Simulation summary

gas-phase EI fragmentation NbFCl2 + e⁻ → [NbCl2]⁺ + F + 2e⁻ | CCSD(T)//ωB97X-D3(BJ) (remark: not checked against measurements) | 0 K thermochemical threshold energy 13.94 eV